DFT results

r²SCAN predicts that an Al dopant on a Ga site neighboring interstitial F in InGaZnO₄ (IGZO) (space group P2/m, No. 10) (no cation disorder, net spin moment per supercell 3 μB in charge state +2 and 2 μB in charge state +1) (remark: the same atoms are lower as another defect; one charge would lose its carrier to a band; depends on the cell's size; such values missed their lab check) has an E(q = +2, R_eq of q = +1) − E(q = +2, R_eq of q = +2) of 0.28 eV, a S (q = +2, from the q = +1 geometry) of 5.0, a ħΩ (charge +2, +2/+1 configuration coordinate) of 16 meV, an E(q = +1, R_eq of q = +2) − E(q = +1, R_eq of q = +1) of 0.29 eV, a S (q = +1, from the q = +2 geometry) of 5.2 and a ħΩ (charge +1, +2/+1 configuration coordinate) of 19 meV.